vdW-DF3-opt2 predicts that niobium diphosphide(110) surface [C2/m] (12.0 Å slab) has a calculated band gap of 0.0 eV.
r²SCAN gives Ni$_{8}$Sn$_{2}$Sb(001) surface [Immm] (10.9 Å slab) a calculated band gap of 0.0 eV.
HSE predicts that Cu4C4N4TeSeS2 [Cm, monoclinic] has a calculated band gap of 3.0 eV.
GGA-PBEsol gives LuZn$_{2}$(110) surface [Imma] (5.5 Å slab) a calculated band gap of 0.0 eV.
HSE06+D3 gives diindium pentatelluride [C2/m] a calculated band gap of 1.2 eV.
HSE gives a (110) film of Sr2Cu (about 8 Å thick, with Au for the outermost Cu) a calculated band gap of 0.0 eV.
HSE gives HfZr3O8 [Pm] a calculated band gap of 4.5 eV.
HSE predicts that CaBiS$_{2}$Cl [C2/m] has a calculated band gap of 2.8 eV.